| crystal | system | theory | remark | In 1s binding energy shift in the initial-state approximation, relative to the In mean in the pristine film [eV] | In 1s binding energy shift in the initial-state approximation, relative to the same atom without the defect [eV] |
|---|---|---|---|---|---|
| indium gallium oxide (amorphous, 1 In per 5 Ga) | In atom (bonded to 5 O and 1 H; to 6 O without the defect; 1.98 Å from the defect) at an O vacancy holding one H (charge +1; as H on metal; the missing O was bonded to 1 In and 3 Ga; nearest metals Ga at 2.0 Å, In at 2.3 Å, Ga at 2.4 Å, Ga at 2.9 Å and In at 3.6 Å) | r2SCAN | not checked against measurements; a learned potential made the glass; without the cell's charged background, about 0.2 eV higher per unit of positive charge; with the core hole its sign may differ | 0.25 | 0.04 |